First-principles data

CdZn3SeTe3 (space group Amm2) / PET-OMat-S (machine-learned potential) / isotropic shear modulus μ (Hill approximation): 18.24 GPa / Hill Young's modulus E_H: 47.69 GPa / Poisson's ratio (Hill): 0.307 / aggregate compressional wave velocity V_P: 3.491 km/s / transverse acoustic velocity v_T in polycrystalline form: 1.842 km/s / Debye temperature from elastic constants: 197.9 K
Cu₃SbS₄ (space group Amm2), Ima2 order / SevenNet-l3i5 (machine-learned potential) / isotropic shear modulus μ (Hill approximation): 13.52 GPa / Hill Young's modulus E_H: 37.63 GPa / highest Γ-point phonon frequency of the simulation cell: 284.9 cm^-1 / Poisson's ratio (Hill): 0.392 / aggregate compressional wave velocity V_P: 4.012 km/s / transverse acoustic velocity v_T in polycrystalline form: 1.689 km/s
C₈H₇AsO₂ (space group P2₁) / rVV10 / isotropic shear modulus μ (Hill approximation): 1.80 GPa / Hill Young's modulus E_H: 5.11 GPa / Poisson's ratio (Hill): 0.419
Ru₃CuPtNi₇ (space group Pmmm) / PET-OMat-S (machine-learned potential) / isotropic shear modulus μ (Hill approximation): 80.54 GPa / Hill Young's modulus E_H: 213.8 GPa / Poisson's ratio (Hill): 0.327 / aggregate compressional wave velocity V_P: 5.318 km/s / transverse acoustic velocity v_T in polycrystalline form: 2.695 km/s / Debye temperature from elastic constants: 391.3 K
Cs2ZnClI3 (space group Immm) / PET-OMat-S (machine-learned potential) / isotropic shear modulus μ (Hill approximation): 4.51 GPa / Hill Young's modulus E_H: 11.70 GPa / Poisson's ratio (Hill): 0.297 / aggregate compressional wave velocity V_P: 1.947 km/s / transverse acoustic velocity v_T in polycrystalline form: 1.046 km/s / Debye temperature from elastic constants: 99.22 K
Al₄As₃Sb (space group I4̄2m) / MACE-MPA-0+D3(BJ) (machine-learned potential) / isotropic shear modulus μ (Hill approximation): 32.25 GPa / Hill Young's modulus E_H: 85.28 GPa / highest Γ-point phonon frequency of the simulation cell: 352.9 cm^-1 / ΔE relative to the P4̄m2 configuration: 1.368 meV per atom / Poisson's ratio (Hill): 0.322 / estimated Vickers hardness (empirical correlation): 4.869 GPa
MgMn₂HfO₆ (space group R3) / MACE-MPA-0 (machine-learned potential) / isotropic shear modulus μ (Hill approximation): 57.33 GPa / Hill Young's modulus E_H: 152.1 GPa / elastic constant C11: 251.4 GPa / elastic constant C12: 117.2 GPa / elastic constant C13: 94.32 GPa / elastic constant C33: 212.5 GPa
RbCuF6 (space group R-3m) / PET-MAD-S 1.6 (machine-learned potential) / isotropic shear modulus μ (Hill approximation): 6.75 GPa / Hill Young's modulus E_H: 18.26 GPa / elastic constant C11: 36.03 GPa / elastic constant C12: 19.32 GPa / elastic constant C13: 8.87 GPa / elastic constant C33: 40.63 GPa
Ba₂CaTe₃ (space group P3̄m1) / SevenNet-0+D3(BJ) (machine-learned potential) / isotropic shear modulus μ (Hill approximation): 15.99 GPa / Hill Young's modulus E_H: 41.65 GPa / elastic constant C11: 53.47 GPa / elastic constant C12: 23.27 GPa / elastic constant C13: 27.69 GPa / elastic constant C33: 52.37 GPa
Cu₂CdSiS₂Se₂ (space group C2) / PET-MAD-S 1.6 (machine-learned potential) / isotropic shear modulus μ (Hill approximation): 25.11 GPa / Hill Young's modulus E_H: 67.16 GPa / Poisson's ratio (Hill): 0.337 / aggregate compressional wave velocity V_P: 4.560 km/s / transverse acoustic velocity v_T in polycrystalline form: 2.260 km/s / Debye temperature from elastic constants: 275.1 K
MgMn₃SeTe₃ (space group Amm2) / MACE-MPA-0 (machine-learned potential) (remark: not the ground state) / isotropic shear modulus μ (Hill approximation): 11.67 GPa / Hill Young's modulus E_H: 31.76 GPa / Poisson's ratio (Hill): 0.361 / aggregate compressional wave velocity V_P: 3.546 km/s / transverse acoustic velocity v_T in polycrystalline form: 1.652 km/s / Debye temperature from elastic constants: 175.2 K
KTcCl₆ (space group R3̄m) / PET-MAD-S 1.6 (machine-learned potential) / isotropic shear modulus μ (Hill approximation): 5.99 GPa / Hill Young's modulus E_H: 16.24 GPa / elastic constant C11: 23.75 GPa / elastic constant C12: 17.74 GPa / elastic constant C13: 11.79 GPa / elastic constant C33: 39.23 GPa
Pb₃ZnTe₄ (space group R3̄m) / GFN1-xTB (tight binding) / isotropic shear modulus μ (Hill approximation): 23.54 GPa / Hill Young's modulus E_H: 64.20 GPa / elastic constant C11: 101.3 GPa / elastic constant C12: 59.01 GPa / elastic constant C13: 69.99 GPa / elastic constant C33: 109.1 GPa
Mg₂Zn₃S₄Te (space group R3m) / PET-OMAD-S (machine-learned potential) / isotropic shear modulus μ (Hill approximation): 21.12 GPa / Hill Young's modulus E_H: 56.59 GPa / elastic constant C11: 90.46 GPa / elastic constant C12: 45.34 GPa / elastic constant C13: 36.05 GPa / elastic constant C33: 115.0 GPa
Ag₂ZrCl₆ (space group R3̄) / DFT (LDA) / isotropic shear modulus μ (Hill approximation): 10.34 GPa / Hill Young's modulus E_H: 28.11 GPa / elastic constant C11: 48.77 GPa / elastic constant C12: 26.37 GPa / elastic constant C13: 24.89 GPa
Ti₃Ru₂Fe (space group P4/mmm) / MACE-MPA-0 (machine-learned potential) / isotropic shear modulus μ (Hill approximation): 102.1 GPa / Hill Young's modulus E_H: 261.8 GPa / elastic constant C11: 394.8 GPa / elastic constant C12: 97.06 GPa / elastic constant C13: 109.9 GPa / elastic constant C33: 380.5 GPa
MgZnSe₂ (space group Pmc2₁) / PET-OMAD-S (machine-learned potential) / isotropic shear modulus μ (Hill approximation): 18.17 GPa / Hill Young's modulus E_H: 48.94 GPa / Poisson's ratio (Hill): 0.347 / aggregate compressional wave velocity V_P: 4.278 km/s / transverse acoustic velocity v_T in polycrystalline form: 2.070 km/s / Debye temperature from elastic constants: 239.3 K
Fe8Rh3Pd2Ni3 (space group Amm2) / MACE-MPA-0 (machine-learned potential) / isotropic shear modulus μ (Hill approximation): 64.67 GPa / Hill Young's modulus E_H: 171.8 GPa / Poisson's ratio (Hill): 0.328 / aggregate compressional wave velocity V_P: 5.254 km/s / transverse acoustic velocity v_T in polycrystalline form: 2.657 km/s / Debye temperature from elastic constants: 377.5 K
SrMgO4 (space group C2) / MACE-MPA-0 (machine-learned potential) / isotropic shear modulus μ (Hill approximation): 36.08 GPa / Hill Young's modulus E_H: 95.72 GPa / Poisson's ratio (Hill): 0.326 / aggregate compressional wave velocity V_P: 6.039 km/s / transverse acoustic velocity v_T in polycrystalline form: 3.067 km/s / Debye temperature from elastic constants: 438.7 K
V₃CdN₂ (space group P6₃/mmc) / SevenNet-0 (machine-learned potential) / isotropic shear modulus μ (Hill approximation): 16.33 GPa / Hill Young's modulus E_H: 47.05 GPa / elastic constant C11: 167.4 GPa / elastic constant C12: 139.1 GPa / elastic constant C13: 106.3 GPa / elastic constant C33: 156.6 GPa
MnRuRhGe (space group F4̄3m) / MACE-MPA-0 (machine-learned potential) / isotropic shear modulus μ (Hill approximation): 85.74 GPa / Hill Young's modulus E_H: 229.2 GPa / elastic constant C11: 310.2 GPa / elastic constant C12: 195.1 GPa / elastic constant C44: 112.0 GPa / Poisson's ratio (Hill): 0.336
Cs₂K₂ZnBi₂ (space group R3̄m) / PET-OMat-S (machine-learned potential) / isotropic shear modulus μ (Hill approximation): 4.96 GPa / Hill Young's modulus E_H: 12.61 GPa / elastic constant C11: 16.84 GPa / elastic constant C12: 6.10 GPa / elastic constant C13: 3.36 GPa / elastic constant C33: 24.34 GPa
C₁₀H₁₂As₂ (space group P1̄) / rVV10 / isotropic shear modulus μ (Hill approximation): 4.22 GPa / Hill Young's modulus E_H: 11.27 GPa / Poisson's ratio (Hill): 0.335
RhCuAl₂ (space group P4/mmm) / PET-OMat-S (machine-learned potential) / isotropic shear modulus μ (Hill approximation): 54.13 GPa / Hill Young's modulus E_H: 144.6 GPa / elastic constant C11: 177.8 GPa / elastic constant C12: 128.0 GPa / elastic constant C13: 133.2 GPa / elastic constant C33: 176.4 GPa